Relaxed structures from a DFT study of C on Si's site near the interface of SiO2 on the polar faces of 4H-SiC (model 3)

They can include metastable forms and reference structures, such as a clean host or a free molecule. Learned potentials proposed many of the starting structures, and made any amorphous part.

A periodic cell (C92H8O62Si118, charge -1, net moment 1 μB), relaxed in r2SCAN:
280
Lattice="11.0972 0 0 -0.4268 11.089 0 -0.2774 0.1456 26.3739" pbc="T T T"
C 4.118 4.499 0.611
C 3.267 7.491 0.592
C 0.036 0.056 0.742
C 8.034 0.795 0.674
C 5.027 1.531 0.704
C 1.957 2.188 0.749
C 10.13 3.015 0.731
C 7.133 3.77 0.676
C 5.504 9.653 0.681
C 1.151 5.22 0.752
C 9.296 5.972 0.788
C 6.31 6.714 0.76
C 0.331 8.177 0.797
C 8.511 8.989 0.826
C 2.412 10.414 0.835
Si 3.711 2.753 1.247
Si 9.777 1.267 1.284
Si 6.737 2.033 1.313
Si 0.725 3.495 1.349
Si 8.848 4.247 1.321
Si 5.847 4.986 1.308
Si 2.861 5.744 1.271
Si 8.029 7.209 1.345
Si 5.008 7.946 1.303
Si 4.181 10.893 1.292
Si -0.107 6.458 1.371
Si 2.024 8.667 1.384
Si 10.233 9.453 1.419
Si 7.173 10.191 1.373
Si 1.624 0.549 1.609
C 9.741 1.278 3.212
C 6.73 2.026 3.197
C 3.715 2.757 3.18
C 0.747 3.488 3.244
C 8.856 4.238 3.21
C 5.856 4.981 3.194
C 2.88 5.738 3.18
C 8.018 7.221 3.228
C 5.006 7.945 3.196
C 7.161 10.169 3.241
C 4.155 10.898 3.211
C -0.098 6.458 3.251
C 2.032 8.682 3.273
C 10.186 9.435 3.298
C 1.613 0.547 3.386
Si 6.29 0.305 3.85
Si 8.448 2.51 3.838
Si 5.433 3.252 3.823
Si 2.457 4.008 3.838
Si 7.578 5.476 3.838
Si 4.582 6.219 3.834
Si 6.722 8.435 3.849
Si 3.306 1.043 3.921
Si 0.338 1.769 3.941
Si 10.567 4.73 3.864
Si 1.606 6.956 3.875
Si 9.732 7.701 3.882
Si 3.741 9.173 3.868
Si 8.876 10.656 3.879
Si 0.775 9.929 3.977
C 6.263 0.306 5.735
C 8.47 2.502 5.73
C 5.426 3.231 5.716
C 2.463 4.018 5.734
C 7.582 5.473 5.729
C 4.587 6.218 5.726
C 6.722 8.429 5.737
C 3.143 0.999 5.838
C 0.462 1.655 5.849
C 10.586 4.709 5.752
C 1.603 6.989 5.762
C 9.746 7.712 5.766
C 3.742 9.174 5.755
C 8.855 10.649 5.762
C 0.806 10.097 5.872
C 1.609 0.554 6.409
Si 9.759 1.263 6.392
Si 6.732 2.018 6.353
Si 3.701 2.754 6.38
Si 0.784 3.472 6.397
Si 8.871 4.237 6.362
Si 5.859 4.976 6.353
Si 2.885 5.741 6.382
Si -0.088 6.458 6.394
Si 8.017 7.209 6.372
Si 5.016 7.937 6.375
Si 2.036 8.726 6.417
Si 10.168 9.459 6.415
Si 7.137 10.154 6.369
Si 4.119 10.9 6.391
C 1.609 0.556 8.083
C 6.725 2.024 8.226
C 3.736 2.78 8.247
C 8.872 4.25 8.234
C 5.864 4.985 8.231
C 8.017 7.205 8.247
C 7.152 10.146 8.242
C 9.717 1.285 8.252
C 0.761 3.517 8.27
C 2.885 5.729 8.264
C -0.089 6.473 8.275
C 5.012 7.933 8.255
C 2.037 8.676 8.29
C 10.148 9.421 8.285
C 4.165 10.893 8.256
Si 7.159 3.759 8.847
Si -0.088 0.065 8.875
Si 8.01 0.784 8.857
Si 5.005 1.54 8.867
Si 2.036 2.267 8.867
Si 10.144 3.009 8.882
Si 4.157 4.494 8.898
Si 1.184 5.24 8.916
Si 9.3 5.977 8.891
Si 6.31 6.71 8.876
Si 3.308 7.443 8.924
Si 0.329 8.197 8.94
Si 8.445 8.927 8.906
Si 5.444 9.658 8.881
Si 2.445 10.417 8.864
C 8.005 0.774 10.717
C 4.995 1.536 10.739
C 7.162 3.761 10.705
C 6.317 6.712 10.746
C -0.096 0.072 10.791
C 2.039 2.275 10.783
C 10.14 3.004 10.756
C 4.153 4.494 10.788
C 1.178 5.242 10.807
C 9.315 5.982 10.768
C 3.297 7.437 10.825
C 8.459 8.923 10.793
C 5.441 9.65 10.757
C 2.442 10.417 10.769
C 0.334 8.208 10.851
Si 6.724 2.025 11.278
Si 1.604 0.562 11.422
Si 9.674 1.293 11.411
Si 0.738 3.512 11.4
Si 8.867 4.254 11.359
Si 5.887 4.985 11.356
Si 8.027 7.181 11.431
Si 5.026 7.917 11.392
Si 7.159 10.144 11.373
Si 4.165 10.893 11.371
Si 3.756 2.777 11.457
Si 2.873 5.703 11.479
Si -0.092 6.477 11.464
Si 2.045 8.702 11.477
Si 10.149 9.447 11.49
C 6.713 1.992 13.072
C 8.894 4.256 13.182
C 5.869 4.98 13.171
C 7.139 10.122 13.239
C 1.606 0.588 13.305
C 9.622 1.292 13.322
C 0.714 3.517 13.278
C 8.037 7.163 13.292
C 5.029 7.885 13.26
C 4.182 10.88 13.252
C 3.781 2.775 13.42
C 2.862 5.681 13.431
C -0.067 6.491 13.377
C 2.079 8.723 13.418
C 10.16 9.47 13.456
Si 6.319 0.334 13.748
Si 0.235 1.796 13.823
Si 6.756 8.359 13.812
Si 3.357 1.026 13.895
Si 8.265 2.638 13.892
Si 5.657 3.277 13.923
Si 10.512 4.76 13.884
Si 4.638 6.137 13.863
Si 2.392 3.911 14.024
Si 7.542 5.283 14.048
Si 1.642 6.994 14.028
Si 9.693 7.691 13.98
Si 3.857 9.161 13.954
Si 0.802 9.995 14.049
Si 8.78 10.668 13.971
C 7.127 3.575 15.147
O 6.412 0.5 15.374
O 0.095 1.866 15.441
O 6.709 8.28 15.443
O 3.421 0.843 15.522
O 10.29 4.824 15.528
O 4.798 5.959 15.485
H 9.671 7.655 15.466
O 4.217 9.141 15.594
O 8.459 10.693 15.612
O 2.062 3.632 15.668
O 1.759 7.179 15.677
O 1.014 10.239 15.702
H 7.153 3.634 16.227
Si 7.103 11.097 16.427
Si 1.02 2.644 16.505
Si 5.558 8.751 16.473
Si 2.402 0.164 16.574
Si 10.541 4.875 17.112
Si 4.712 6.061 17.076
Si 1.867 6.758 17.233
O 1.707 1.439 17.326
O 6.31 9.946 17.28
O 7.893 1.193 17.453
O 0.025 3.418 17.525
O 3.185 5.894 17.534
O 5.23 7.543 17.503
O 0.606 5.866 17.558
O 5.516 4.873 17.803
O 2.73 10.535 17.803
O 9.339 5.476 18.033
O 1.824 7.88 18.405
Si 7.596 1.657 18.944
O 7.041 3.173 19.017
Si 5.732 4.105 19.2
Si 9.641 6.266 19.44
O 10.512 7.654 19.436
Si 2.588 10.535 19.412
O 4.473 3.178 19.631
O 6.524 0.678 19.688
Si 0.916 8.229 19.709
O 8.991 1.591 19.774
O 1.163 9.841 19.839
O 3.836 9.617 19.92
O 8.191 6.67 20.016
O 3.075 0.94 20.06
O 5.992 5.213 20.351
O 10.437 5.18 20.368
O 5.892 7.873 20.507
Si 3.853 2.183 20.759
Si 6.782 6.553 20.784
Si 4.785 8.933 21.034
O 1.373 7.631 21.162
Si 6.279 0.6 21.298
Si 9.051 1.685 21.378
O 5.03 1.546 21.679
O 2.925 3.049 21.756
O 9.417 3.183 21.818
Si 10.36 4.49 21.822
O 5.585 10.158 21.756
O 10.126 0.658 22.002
O 7.606 1.231 21.984
O 3.829 8.121 22.047
O 2.79 5.698 22.098
Si 2.475 7.279 22.294
O 7.112 6.397 22.369
O 0.694 4.131 22.455
Si 2.297 4.25 22.629
O 9.644 5.552 22.787
O 8.739 9.642 23.263
Si 8.255 6.001 23.43
Si 9.5 11.063 23.444
O 2.02 7.605 23.856
O -0.126 11.026 24.111
O 2.706 4.187 24.212
O 8.671 7.283 24.306
Si 8.063 8.745 24.431
O 9.032 0.839 24.467
O 7.76 4.92 24.496
O 6.456 8.623 24.535
O 5.275 4.133 24.613
O 7.144 2.436 24.666
O 3.965 9.114 24.689
O 5.964 11.108 24.672
O 4.072 6.407 24.765
Si 3.913 4.823 25.117
Si 3.166 7.737 25.055
Si 7.596 0.999 25.197
Si 6.756 3.883 25.2
Si 5.386 9.681 25.202
Si 0.822 0.394 25.561
O 1.363 1.97 25.699
O 8.552 9.438 25.799
O 1.746 10.549 25.782
H 4.752 1.66 25.979
H 9.893 3.181 26.007
H 0.819 5.348 26.027
H 6.052 6.857 26.039
H 9.055 6.134 26.073
H 0.053 8.339 26.073

A periodic cell (C92H8O62Si118, charge -2), relaxed in r2SCAN:
280
Lattice="11.0972 0 0 -0.4268 11.089 0 -0.2774 0.1456 26.3739" pbc="T T T"
C 4.114 4.477 0.611
C 3.264 7.469 0.581
C 8.029 0.778 0.686
C 5.022 1.513 0.715
C 10.127 2.997 0.746
C 7.131 3.752 0.683
C 5.497 9.635 0.684
C 0.029 0.038 0.751
C 1.951 2.166 0.769
C 1.145 5.198 0.757
C 9.291 5.952 0.793
C 6.301 6.695 0.756
C 0.323 8.157 0.788
C 8.498 8.972 0.818
C 2.405 10.396 0.843
Si 9.776 1.251 1.308
Si 6.73 2.015 1.331
Si 3.704 2.73 1.269
Si 8.848 4.229 1.339
Si 5.841 4.968 1.317
Si 2.856 5.725 1.275
Si 8.02 7.19 1.348
Si 5.002 7.927 1.309
Si 4.17 10.877 1.311
Si 0.722 3.475 1.374
Si -0.111 6.442 1.383
Si 2.019 8.643 1.382
Si 10.217 9.429 1.417
Si 7.165 10.172 1.385
Si 1.616 0.523 1.644
C 9.742 1.263 3.227
C 6.726 2.01 3.209
C 3.71 2.735 3.19
C 8.854 4.222 3.222
C 5.85 4.962 3.197
C 2.882 5.718 3.171
C 8.005 7.199 3.226
C 5.001 7.929 3.197
C 2.038 8.645 3.244
C 7.151 10.154 3.247
C 4.146 10.884 3.223
C 0.747 3.469 3.258
C -0.102 6.443 3.256
C 10.155 9.409 3.269
C 1.6 0.502 3.421
Si 5.425 3.237 3.843
Si 2.459 3.994 3.846
Si 7.57 5.457 3.845
Si 4.576 6.203 3.836
Si 6.279 0.288 3.861
Si 8.449 2.491 3.852
Si 10.571 4.717 3.885
Si 1.608 6.934 3.884
Si 9.719 7.683 3.892
Si 6.715 8.419 3.852
Si 3.723 9.156 3.87
Si 8.878 10.635 3.885
Si 3.283 1.024 3.961
Si 0.351 1.746 3.983
Si 0.747 9.839 4.002
C 6.25 0.294 5.746
C 8.478 2.483 5.742
C 5.437 3.239 5.731
C 2.483 4.014 5.728
C 7.568 5.447 5.736
C 4.592 6.208 5.73
C 6.71 8.417 5.741
C 10.586 4.716 5.766
C 1.627 6.901 5.766
C 9.677 7.649 5.771
C 3.722 9.155 5.757
C 0.701 9.697 5.758
C 8.857 10.627 5.767
C 3.177 1.057 5.866
C 0.463 1.733 5.878
Si 6.73 2.013 6.347
Si 5.859 4.962 6.346
Si 9.795 1.245 6.383
Si 3.683 2.754 6.408
Si 0.821 3.471 6.42
Si 8.883 4.226 6.353
Si 2.893 5.707 6.372
Si -0.095 6.449 6.374
Si 7.993 7.175 6.362
Si 5.001 7.934 6.365
Si 1.991 8.661 6.378
Si 10.169 9.384 6.378
Si 7.138 10.147 6.363
Si 4.079 10.898 6.383
C 1.788 1.281 6.676
C 1.626 0.619 8.138
C 6.733 2.018 8.233
C 8.873 4.249 8.24
C 5.87 4.993 8.239
C 9.728 1.283 8.255
C 3.773 2.8 8.278
C 0.755 3.554 8.297
C 2.892 5.73 8.272
C -0.09 6.484 8.275
C 8.01 7.202 8.251
C 5.012 7.936 8.258
C 2.036 8.673 8.284
C 10.14 9.419 8.285
C 7.152 10.143 8.254
C 4.159 10.897 8.261
Si -0.062 0.067 8.84
Si 8.022 0.783 8.846
Si 2.051 2.302 8.814
Si 7.16 3.756 8.828
Si 2.425 10.431 8.829
Si 5.009 1.546 8.863
Si 10.159 3.013 8.865
Si 4.164 4.502 8.891
Si 1.182 5.257 8.909
Si 9.305 5.984 8.868
Si 6.31 6.718 8.861
Si 3.302 7.452 8.905
Si 0.331 8.21 8.915
Si 8.45 8.923 8.896
Si 5.438 9.664 8.869
C 8.01 0.778 10.727
C 7.165 3.764 10.7
C 6.321 6.726 10.748
C -0.09 0.082 10.794
C 5.003 1.545 10.754
C 2.054 2.312 10.806
C 10.154 3.005 10.752
C 4.154 4.51 10.79
C 1.182 5.262 10.817
C 9.321 5.993 10.763
C 3.302 7.45 10.828
C 8.458 8.917 10.824
C 5.443 9.661 10.762
C 2.444 10.432 10.765
C 0.337 8.221 10.852
Si 6.728 2.029 11.272
Si 8.887 4.255 11.3
Si 5.88 4.997 11.305
Si 1.615 0.59 11.403
Si 9.684 1.299 11.392
Si 3.756 2.791 11.443
Si 0.755 3.525 11.391
Si -0.082 6.495 11.449
Si 8.029 7.173 11.422
Si 5.024 7.932 11.379
Si 7.157 10.149 11.37
Si 4.163 10.903 11.36
Si 2.876 5.721 11.465
Si 2.048 8.722 11.457
Si 10.16 9.459 11.476
C 6.723 2.011 13.09
C 8.913 4.27 13.13
C 5.865 5.003 13.128
C 1.612 0.606 13.307
C 9.623 1.312 13.336
C 0.716 3.536 13.289
C 5.033 7.898 13.262
C 7.143 10.126 13.255
C 4.189 10.897 13.259
C 3.8 2.798 13.449
C 2.871 5.696 13.44
C -0.059 6.506 13.38
C 8.034 7.127 13.361
C 2.083 8.742 13.417
C 10.159 9.482 13.462
Si 6.322 0.347 13.755
Si 0.247 1.811 13.824
Si 8.294 2.665 13.846
Si 6.745 8.369 13.833
Si 3.363 1.041 13.9
Si 5.653 3.313 13.885
Si 10.522 4.777 13.874
Si 7.546 5.281 13.878
Si 4.638 6.156 13.854
Si 3.855 9.178 13.948
Si 2.396 3.931 14.031
Si 1.653 7.015 14.021
Si 9.722 7.707 14.001
Si 0.809 10.013 14.045
Si 8.784 10.68 13.979
C 7.176 3.739 15.108
O 6.434 0.56 15.382
O 0.099 1.875 15.445
O 3.426 0.856 15.533
O 10.224 4.847 15.517
O 4.858 5.96 15.476
H 9.709 7.682 15.487
O 6.707 8.27 15.467
O 4.221 9.157 15.594
O 8.458 10.7 15.626
O 2.056 3.655 15.679
O 1.769 7.209 15.673
O 1.012 10.255 15.706
H 7.183 3.727 16.193
Si 7.105 11.114 16.435
Si 1.02 2.657 16.507
Si 5.547 8.76 16.481
Si 2.4 0.177 16.576
Si 10.524 4.888 17.096
Si 4.716 6.063 17.065
Si 1.867 6.764 17.22
O 1.709 1.455 17.333
O 6.299 9.964 17.277
O 7.9 1.208 17.462
O 0.008 3.433 17.511
O 0.598 5.876 17.52
O 3.183 5.885 17.496
O 5.215 7.549 17.508
O 5.516 4.875 17.798
O 2.724 10.537 17.801
O 9.331 5.49 18.027
O 1.833 7.861 18.413
Si 7.601 1.665 18.958
O 7.044 3.182 19.017
Si 5.729 4.107 19.199
Si 9.637 6.263 19.446
O 10.515 7.646 19.432
Si 2.589 10.53 19.411
O 4.472 3.174 19.619
O 6.522 0.685 19.687
Si 0.921 8.217 19.716
O 8.994 1.591 19.784
O 1.165 9.831 19.835
O 3.84 9.614 19.91
O 8.185 6.669 20.014
O 3.074 0.936 20.054
O 5.981 5.22 20.343
O 10.43 5.169 20.36
O 5.896 7.876 20.507
Si 3.847 2.182 20.753
Si 6.779 6.552 20.793
Si 4.783 8.931 21.035
O 1.371 7.621 21.165
Si 6.276 0.605 21.302
Si 9.055 1.677 21.394
O 5.024 1.549 21.672
O 2.912 3.05 21.735
O 5.579 10.162 21.748
O 9.423 3.177 21.82
Si 10.358 4.489 21.826
O 10.119 0.642 22.011
O 7.599 1.24 21.981
O 3.824 8.115 22.034
O 2.793 5.69 22.085
Si 2.476 7.269 22.303
O 0.695 4.138 22.449
O 7.104 6.379 22.37
Si 2.3 4.247 22.631
O 9.634 5.557 22.773
O 8.735 9.628 23.257
Si 8.246 5.986 23.441
Si 9.496 11.049 23.464
O 2.017 7.594 23.853
O -0.131 11.024 24.124
O 2.716 4.168 24.202
O 8.655 7.273 24.304
Si 8.042 8.736 24.426
O 9.013 0.83 24.459
O 7.764 4.887 24.486
O 6.435 8.61 24.508
O 5.281 4.128 24.609
O 7.131 2.415 24.67
O 4.061 6.386 24.746
O 3.958 9.096 24.68
O 5.958 11.091 24.672
Si 3.915 4.806 25.128
Si 3.164 7.719 25.066
Si 7.586 0.981 25.217
Si 6.754 3.862 25.215
Si 5.376 9.665 25.21
Si 0.817 0.387 25.586
O 1.356 1.962 25.712
O 8.516 9.438 25.786
O 1.743 10.544 25.785
H 4.746 1.642 25.99
H 9.894 3.162 26.022
H 0.806 5.323 26.033
H 6.04 6.835 26.035
H 9.058 6.106 26.08
H 0.041 8.31 26.065

A periodic cell (C92H8O62Si118, charge -2), relaxed in r2SCAN:
280
Lattice="11.0972 0 0 -0.4268 11.089 0 -0.2774 0.1456 26.3739" pbc="T T T"
C 4.115 4.5 0.606
C 3.261 7.493 0.588
C 0.032 0.056 0.74
C 8.027 0.796 0.672
C 5.019 1.532 0.707
C 1.953 2.191 0.739
C 10.126 3.014 0.731
C 7.125 3.771 0.675
C 1.147 5.224 0.748
C 5.501 9.652 0.68
C 9.291 5.972 0.788
C 6.305 6.716 0.759
C 0.326 8.18 0.801
C 8.508 8.988 0.826
C 2.406 10.419 0.831
Si 3.699 2.757 1.243
Si 9.772 1.265 1.288
Si 6.732 2.031 1.317
Si 0.726 3.496 1.349
Si 8.844 4.246 1.323
Si 5.838 4.99 1.31
Si 2.859 5.743 1.274
Si 8.024 7.209 1.345
Si 5.003 7.946 1.308
Si 4.175 10.89 1.296
Si -0.111 6.459 1.373
Si 2.022 8.672 1.386
Si 10.226 9.458 1.423
Si 7.17 10.192 1.376
Si 1.617 0.555 1.608
C 9.739 1.279 3.213
C 6.729 2.024 3.197
C 3.711 2.759 3.174
C 0.745 3.487 3.242
C 8.852 4.239 3.208
C 5.853 4.976 3.196
C 2.877 5.74 3.182
C 8.018 7.221 3.229
C 5.008 7.943 3.199
C 7.157 10.17 3.244
C 4.151 10.895 3.207
C -0.101 6.458 3.251
C 2.03 8.682 3.271
C 10.182 9.438 3.298
C 1.613 0.55 3.385
Si 6.282 0.308 3.849
Si 8.449 2.509 3.836
Si 5.428 3.241 3.824
Si 2.454 4.008 3.824
Si 7.576 5.473 3.836
Si 4.58 6.218 3.828
Si 6.72 8.437 3.848
Si 3.317 1.043 3.921
Si 0.333 1.773 3.936
Si 10.566 4.726 3.86
Si 1.603 6.959 3.873
Si 9.735 7.704 3.882
Si 3.739 9.174 3.858
Si 8.873 10.658 3.871
Si 0.777 9.927 3.974
C 6.269 0.301 5.738
C 8.472 2.499 5.732
C 5.429 3.229 5.721
C 2.467 4.014 5.728
C 7.586 5.472 5.729
C 4.591 6.216 5.725
C 6.727 8.427 5.739
C 3.148 0.995 5.832
C 0.465 1.652 5.844
C 10.589 4.709 5.751
C 1.608 6.987 5.762
C 9.749 7.712 5.769
C 3.746 9.172 5.753
C 8.858 10.648 5.76
C 0.81 10.094 5.867
Si 5.863 4.973 6.349
C 1.611 0.55 6.401
Si 9.764 1.261 6.386
Si 6.734 2.016 6.35
Si 3.703 2.747 6.373
Si 0.788 3.468 6.386
Si 8.874 4.235 6.357
Si 2.888 5.737 6.373
Si -0.084 6.458 6.389
Si 8.021 7.208 6.368
Si 5.018 7.936 6.37
Si 2.039 8.726 6.409
Si 10.173 9.46 6.41
Si 7.143 10.153 6.369
Si 4.121 10.9 6.385
C 1.609 0.553 8.084
C 6.727 2.021 8.229
C 3.737 2.777 8.248
C 8.873 4.248 8.235
C 5.865 4.984 8.232
C 8.017 7.204 8.25
C 9.718 1.281 8.253
C 0.763 3.515 8.264
C 2.885 5.728 8.262
C -0.088 6.472 8.276
C 5.013 7.933 8.256
C 2.038 8.676 8.289
C 10.148 9.42 8.288
C 7.155 10.143 8.251
C 4.166 10.893 8.259
Si 7.158 3.754 8.84
Si -0.082 0.064 8.873
Si 8.011 0.783 8.861
Si 5.008 1.539 8.87
Si 2.034 2.261 8.861
Si 10.149 3.005 8.872
Si 4.156 4.492 8.89
Si 1.185 5.237 8.909
Si 9.301 5.978 8.885
Si 6.31 6.71 8.872
Si 3.309 7.442 8.918
Si 0.33 8.197 8.936
Si 8.447 8.923 8.911
Si 5.445 9.658 8.88
Si 2.445 10.418 8.862
C 8.001 0.773 10.728
C 10.145 2.997 10.747
C 7.161 3.758 10.701
C 6.315 6.713 10.748
C -0.098 0.067 10.793
C 4.999 1.538 10.751
C 2.038 2.273 10.777
C 4.15 4.494 10.782
C 1.179 5.242 10.804
C 9.316 5.984 10.767
C 3.298 7.437 10.824
C 8.456 8.913 10.811
C 5.442 9.65 10.761
C 2.446 10.417 10.771
C 0.335 8.21 10.853
Si 6.726 2.028 11.297
Si 8.875 4.247 11.329
Si 5.88 4.983 11.334
Si 1.604 0.561 11.414
Si 9.675 1.286 11.41
Si 0.742 3.509 11.393
Si 8.022 7.172 11.432
Si 5.025 7.919 11.39
Si 7.158 10.143 11.38
Si 4.168 10.895 11.374
Si 3.749 2.779 11.452
Si 2.876 5.702 11.472
Si -0.088 6.477 11.458
Si 2.049 8.703 11.472
Si 10.147 9.447 11.492
C 6.723 2.005 13.101
C 8.904 4.258 13.146
C 5.868 4.984 13.147
C 1.609 0.585 13.303
C 9.628 1.291 13.322
C 0.714 3.515 13.277
C 8.032 7.133 13.335
C 5.029 7.89 13.262
C 7.141 10.118 13.252
C 4.186 10.886 13.261
C 3.777 2.781 13.411
C 2.864 5.681 13.43
C -0.061 6.492 13.375
C 2.084 8.724 13.417
C 10.161 9.463 13.464
Si 6.323 0.341 13.756
Si 0.241 1.792 13.817
Si 6.749 8.36 13.821
Si 3.36 1.032 13.891
Si 8.288 2.657 13.901
Si 5.652 3.296 13.943
Si 10.517 4.759 13.869
Si 4.637 6.142 13.851
Si 2.392 3.911 14.014
Si 7.547 5.273 13.954
Si 1.648 6.996 14.022
Si 9.711 7.687 13.996
Si 3.858 9.167 13.952
Si 0.807 9.994 14.047
Si 8.785 10.668 13.97
C 7.174 3.709 15.14
O 6.425 0.52 15.383
O 0.11 1.853 15.438
O 3.42 0.855 15.523
O 10.275 4.835 15.515
O 4.824 5.972 15.476
H 9.693 7.647 15.482
O 6.709 8.271 15.455
O 4.22 9.147 15.597
O 8.466 10.688 15.618
O 2.061 3.637 15.665
O 1.764 7.183 15.674
O 1.019 10.241 15.704
H 7.178 3.707 16.224
Si 7.112 11.099 16.429
Si 1.025 2.644 16.499
Si 5.555 8.754 16.477
Si 2.403 0.171 16.57
Si 10.539 4.876 17.097
Si 4.716 6.062 17.065
Si 1.87 6.753 17.225
O 1.711 1.444 17.332
O 6.313 9.949 17.282
O 7.903 1.195 17.457
O 0.019 3.418 17.511
O 0.607 5.862 17.548
O 3.189 5.886 17.518
O 5.224 7.545 17.508
O 5.52 4.877 17.798
O 2.733 10.538 17.798
O 9.34 5.479 18.023
O 1.831 7.869 18.405
Si 7.6 1.66 18.946
O 7.042 3.176 19.014
Si 5.733 4.108 19.195
Si 9.641 6.264 19.433
O 10.516 7.65 19.428
Si 2.589 10.537 19.406
O 4.473 3.18 19.625
O 6.523 0.682 19.684
Si 0.921 8.224 19.706
O 8.992 1.593 19.777
O 1.164 9.838 19.828
O 3.838 9.621 19.914
O 8.189 6.673 20.002
O 3.072 0.942 20.054
O 5.991 5.216 20.344
O 10.431 5.178 20.362
O 5.894 7.876 20.498
Si 3.849 2.186 20.753
Si 6.783 6.556 20.779
Si 4.785 8.934 21.03
O 1.373 7.633 21.16
Si 6.277 0.604 21.297
Si 9.05 1.685 21.384
O 5.024 1.546 21.672
O 2.921 3.054 21.746
O 5.585 10.16 21.747
O 9.417 3.184 21.816
Si 10.356 4.492 21.822
O 10.12 0.653 22.003
O 7.599 1.24 21.979
O 3.829 8.119 22.035
O 2.788 5.699 22.087
Si 2.475 7.279 22.297
O 0.694 4.136 22.446
O 7.113 6.399 22.36
Si 2.297 4.254 22.628
O 9.637 5.555 22.781
O 8.731 9.64 23.258
Si 8.249 6.002 23.432
Si 9.493 11.06 23.453
O 2.018 7.609 23.85
O -0.134 11.023 24.112
O 2.706 4.189 24.206
O 8.666 7.286 24.298
Si 8.053 8.747 24.433
O 9.016 0.841 24.457
O 7.749 4.918 24.487
O 6.448 8.625 24.526
O 5.27 4.134 24.602
O 7.138 2.438 24.659
O 3.963 9.112 24.679
O 5.955 11.109 24.664
O 4.062 6.406 24.753
Si 3.911 4.824 25.122
Si 3.162 7.739 25.062
Si 7.584 1.001 25.202
Si 6.746 3.881 25.205
Si 5.381 9.682 25.207
Si 0.817 0.394 25.568
O 1.351 1.971 25.686
O 8.543 9.442 25.795
O 1.742 10.549 25.774
H 4.746 1.658 25.982
H 9.887 3.178 26.007
H 0.81 5.359 26.023
H 6.048 6.859 26.039
H 9.054 6.133 26.074
H 0.047 8.342 26.077
